DFT results

The reaction 1/2 Cl2(g) → Cl(surface) on initially unpassivated, dimerized germanium (100) in the buckled p(2×2) structure, after adsorbing 9.4 chlorine atoms per nm² (1.28 nm² cell) was studied in RPBE//r2SCAN+rVV10 (remark: r2SCAN+rVV10 missed its lab check on metals; a rebuilt layer, which a real surface needn't reach), where its average reaction energy from zero to this coverage equals -1.38 eV and its ΔEr averaged over the coverage interval starting at 7.8 nm⁻² and ending at this coverage equals -0.78 eV. Within HSE06 on r2SCAN geometries, an O atom (bonded to 3 In and 1 Ga; 3.33 Å from the defect) at an O vacancy holding two H (charge 0; as two H on metals; the missing O was bonded to 1 In and 2 Ga; nearest metals Ga at 2.0 Å, Ga at 2.1 Å, In at 2.4 Å, In at 2.9 Å and Ga at 3.6 Å) in amorphous In-Ga-O with In:Ga = 2:1 (remark: such values missed their lab check; a learned potential made the glass; the sign means little, as η is near 1) is found to have a C_Q(¹⁷O) of 3.02 MHz.